We ran LDA on the point defect In_Mg in MgAg₃ [Cmmm] (1 in 8) and found that its DOS within ~0.4 eV of EF is 0.278 states/eV per atom.